DFT results

| Formula | Symmetry | Functional | Long-wavelength index of refraction | Electronic part of the relative permittivity (εel) | Refractive index at 589 nm | Birefringence in the long-wavelength limit | Birefringence value (Δn) at λ = 589 nm | Photon energy at which the direct absorption coefficient reaches 1 μm⁻¹ [eV] |
|---|---|---|---|---|---|---|---|---|
| FeGeMoO6 | P42nm | r2SCAN+U shifted to the HSE06 gap | 2.48 | 6.15 | 2.74 | 0.126 | 0.148 | 2.41 |
| Sc3GaTe6 | Cmc21 | r2SCAN+rVV10 shifted to the HSE06 gap | 3.33 | 11.1 | 4.16 | 0.044 | 0.285 | 1.43 |